DFT results

crystal & system & theory & remark & equilibrium defect charge for any Fermi-level position within the band gap of monolayer MoS$_{2}$ [e] \\
\hline
S_O near the a-SiO$_{2}$/monolayer MoS$_{2}$ interface & distance to interface 2 = 2.5 Å, in a-SiO$_{2}$, Si coordination number 2 & r2SCAN+rVV10 & one site in one model; shallow levels aren't counted & 0.00 \\